We ran RPBE on a single vacancy (V(Ni)) in fcc nickel and found that its change in the total moment from the defect is -0.6 μB.